DFT results

crystal & space group & theory & E$_{g}$ (r2SCAN+SOC) [eV] \\
\hline
Na$_{2}$CdBr$_{2}$Cl$_{2}$ & Cmmm & r²SCAN + SOC & 3.76 \\
Sr(BF4)2 & C2/m & r²SCAN + SOC & 9.23 \\